| Formula | Symmetry | System | Functional | Distance between silver and its closest atom in the bulk, charge +1 [Å] | q_Löwdin(Ag), bulk, defect charge +1 [e] |
|---|---|---|---|---|---|
| cubic ZnS | F4̄3m, no. 216 | Ag_i at the 30° Zn-core Shockley partial, Burgers vector 1/6⟨112⟩, line along ⟨110⟩, glide plane (111), core structure: glide set, unreconstructed, one defect per 15.2 Å of line | r2SCAN | 2.56 | 0.56 |